With PBE0-D3(BJ), we obtain for gaseous CoCp2 (remark: a ground state's spin is unsure) a permanent dipole moment of 0.00 D, an E(HOMO) of -4.39 eV, a theoretical energy gap between the HOMO and LUMO of 3.19 eV, a ZPE of 439.1 kJ/mol and a S° at 298 K of 394 J/(mol K).
Calculations on HCO on the Co/Si-terminated (110) surface of CoSi₂ with optB88-vdW//rev-vdW-DF2 (remark: the same calculation in rev-vdW-DF2 missed its lab check) yield an energy of formation from CH₄(g), H₂O(g) and H₂(g) of 1.14 eV.
Calculations on a Mg_Si center in β-Si₃N₄ (P6₃/m) (charge -1, spin 1/2, about Cs symmetry, nucleus: N with 2 Si at 1.74 Å and 1 Mg at 2.01 Å, with the most spin) with HSE06 yield a ¹⁴N isotropic hyperfine coupling constant of 23.6 MHz, a nitrogen-14 anisotropic hyperfine parameter (A∥ − a)/2 of 35.9 MHz, a ¹⁴N NQCC of 4.95 MHz, a nuclear quadrupole coupling asymmetry η of 0.72, a spin density integrated over the atom's Voronoi cell of 0.741 electrons and a s contribution to the site's PAW-sphere spin magnetisation of 0.018 electrons.
With RPBE//rev-vdW-DF2, we obtain for the reaction RuOF4(g) + 1/3 Al(CH3)3(g) → Ru(s) + 1/3 AlF3(g) + CF2O(g) + H2(g) + HF(g) (remark: this method missed its lab check, putting depositions too far uphill) an electronic reaction energy ΔE_r of -3.47 eV, a free energy change of the reaction at 200 °C, 1 bar of each gas of -4.77 eV, a free energy change of the reaction at 300 °C, 1 bar of each gas of -5.00 eV and a free energy change of the reaction at 400 °C, 1 bar of each gas of -5.23 eV.
Calculations on the gas-phase reaction PtCl2(cod) → PtCl(cod) + Cl (cod: 1,5-cyclooctadiene) with CCSD(T)//PBE0-D3(BJ) (remark: not checked against measurements) yield a bond-breaking enthalpy at 298 K of 351.6 kJ/mol.
Calculations on aqueous acid attack by H₃O⁺ on cluster-modeled Sc₂O₃ (Sc(OH)₂(H₂O)-OSc(OH)₂(H₂O)) with hydrolytic Sc-O bond rupture (3 more waters included explicitly, 1 mol dm⁻³ etchant, proceeds by hydrolysis) with LC-ωPBE-D3(BJ)/SMD//B3LYP-D4 (remark: this method missed its lab check; includes the metal's uptake of water; the metal may hold too few waters; forms with a further bridge, which can be much lower, were left out) yield a ΔG of the reactant complex vs. separated reactants (25 °C) of -106.9 kJ/mol, a G(TS) − ΣG(isolated reactants) for Sc–O bond cleavage at 25 °C of -46.2 kJ/mol and a Gibbs energy ΔG of the post-reactive complex relative to the reactants at infinite separation (25 °C) of -55.2 kJ/mol.
Calculations on the dissociation of adsorbed NH₂N into adsorbed NHN and H on Rh(211) with harmonic transition-state theory on rev-vdW-DF2 (remark: this method missed its lab check on barriers) yield a log10 k_fwd (s⁻¹) at 200 °C of 8.3, a log10 k_fwd (s⁻¹) at 300 °C of 9.0, a log10 k_fwd (s⁻¹) at 400 °C of 9.5 and a base-10 logarithm of the per-site reverse rate constant in s⁻¹ at 300 °C and unit coverages of 4.0.
Calculations on the silicon adatom on the silicon-terminated (021) face of C49-phase ZrSi₂ (unreconstructed surface) with RPBE (remark: the same calculation in r2SCAN missed its lab check on pure metals' adatoms; another, rearranged cut of this plane is lower; this ideal face wouldn't be stable in equilibrium) yield a migration energy barrier in the [100] direction of 0.21 eV and an energy barrier for migration parallel to [100] from the lowest metastable minimum on the path of 0.11 eV.